Calculated properties

Br2 I1 K1 [P4/mmm] | r2SCAN+rVV10 | density: 3.46 g cm⁻³ | ΔE vs. competing phases: 61 meV per atom | cohesive energy: 2.33 eV per atom
Cl2 Ru1 Y2 [R-3m] | r2SCAN+rVV10 | average volume per atom: 23.7 Å^3/atom